free-standing (001) slab of polar orthorhombic (Pca21) Hf0.5Zr0.5O2 with 6 cation layers, polar axis c, Hf and Zr in alternate planes, in-plane lattice relaxed, with areas as cut, with 1 × (OH⁻ added on the positive face and H⁺ added on the negative face) per 26 Å² cell by r²SCAN+rVV10 (remark: the same calculation in HSE06 missed its lab check; sensitive to the arrangement of H; the k-mesh can miss a band edge) => ionisation energy (from the bulk band edge, polarization's positive face) 6.81 eV, ionisation energy (from the bulk band edge, polarization's negative face) 6.61 eV
a free-standing (001) film of 6 cation layers cut from monoclinic (P21/c) HfO2, bare by one-shot HSE06 on r²SCAN+rVV10 orbitals and geometries (remark: not checked against measurements; the k-mesh can miss a band edge) => ionisation energy (mean of both faces) 8.17 eV, electron affinity (mean of both faces) 2.78 eV, computed band gap (counting any surface states) 5.4 eV